First-principles data

short-circuited Mo(110)/HfO2(001)/Mo(110) capacitor with a polar Pca2_1 film, 8 cation planes thick, bcc Mo strained to fit the film, abrupt single-domain model, polarization counted from cubic fluorite, with 1/2 O removed and 1/2 N added for each outermost cation at its top interface, polarized toward the top interface, planes counted from the interface that the polarization points away from by r²SCAN+rVV10 (remark: not checked against measurements) → Fermi-level density of states of cation layer 1 0.11 per eV per cation, Fermi-level density of states of cation layer 2 0.0065 per eV per cation, Fermi-level density of states of cation layer 3 0.00033 per eV per cation, Fermi-level density of states of cation layer 4 3e-05 per eV per cation, Fermi-level density of states of cation layer 5 7.9e-05 per eV per cation, Fermi-level density of states of cation layer 6 0.00096 per eV per cation
short-circuited W(110)/Hf0.5Zr0.5O2(001)/W(110) capacitor with a polar Pca2_1 film, 8 cation planes thick, ordered alloy, bcc W strained to fit the film, abrupt single-domain model, polarization counted from cubic fluorite, with Sc in place of all the outermost cations and 1/2 O removed for each outermost cation at its top interface, polarized toward the top interface, planes counted from the interface that the polarization points away from by r²SCAN+rVV10 (remark: not checked against measurements; the film became distorted at an interface) → Fermi-level density of states of cation layer 1 0.14 per eV per cation, Fermi-level density of states of cation layer 2 0.0090 per eV per cation, Fermi-level density of states of cation layer 3 0.00054 per eV per cation, Fermi-level density of states of cation layer 4 5.9e-05 per eV per cation, Fermi-level density of states of cation layer 5 0.00010 per eV per cation, Fermi-level density of states of cation layer 6 0.0017 per eV per cation